DFT results

We ran mBEEF on the (100) surface of MgZn3O4 (I4/mmm) (10.6 Å film) (remark: doubtful: it includes the strain energy of another functional's geometry) and found that its surface energy is 0.65 J/m2.